{"formula": "ferroelectric Pca2_1 Hf0.5Zr0.5O2(001) film sandwiched between Ti-terminated TiN(111) electrodes under short-circuit conditions", "case": "8 cation planes thick, ordered alloy, rock-salt TiN strained to fit the film, abrupt single-domain model, polarization counted from cubic fluorite, with 1 O removed for each outermost cation at its top interface, polarized away from the top interface", "xc": "PBEsol on r2SCAN+rVV10 geometries", "remark": "not checked against measurements; an energy is sensitive to spin; the film became distorted at an interface; the reference film became distorted at an interface; includes any change in the interface's reconstruction", "ΔE vs. stoichiometric interface (ref. O2, 0 K, no correction) [eV per O removed]": 5.35}
{"formula": "short-circuited Ru(0001)/Hf0.5Zr0.5O2(111)/Ru(0001) capacitor with a polar Pca2_1 film", "case": "6 cation planes thick, ordered alloy, hcp Ru strained to fit the film, abrupt single-domain model, polarization counted from cubic fluorite, with 1/2 O removed for each outermost cation at its top interface, polarized toward the top interface", "xc": "r2SCAN+rVV10", "remark": "not checked against measurements; includes any change in the interface's reconstruction", "ΔE vs. stoichiometric interface (ref. O2, 0 K, no correction) [eV per O removed]": 3.86}
{"formula": "MFM capacitor at 0 V (ferroelectric: Pca21 Hf0.5Zr0.5O2 (001), both electrodes: Si-terminated CoSi2 (001))", "case": "8 cation planes thick, ordered alloy, fluorite-type CoSi2 strained to fit the film, abrupt single-domain model, polarization counted from cubic fluorite, with 1 O removed for each outermost cation at its top interface, polarized away from the top interface", "xc": "LDA on r2SCAN+rVV10 geometries", "remark": "not checked against measurements; the electrode is strained by up to 5.1%; includes any change in the interface's reconstruction", "ΔE vs. stoichiometric interface (ref. O2, 0 K, no correction) [eV per O removed]": 4.18}
{"formula": "short-circuited Mo(110)/Hf0.5Zr0.5O2(001)/Mo(110) capacitor with a polar Pca2_1 film", "case": "8 cation planes thick, ordered alloy, bcc Mo strained to fit the film, abrupt single-domain model, polarization counted from cubic fluorite, with 1/6 O removed for each outermost cation at its top interface, polarized away from the top interface", "xc": "PBEsol on r2SCAN+rVV10 geometries", "remark": "not checked against measurements; includes any change in the interface's reconstruction", "ΔE vs. stoichiometric interface (ref. O2, 0 K, no correction) [eV per O removed]": 4.22}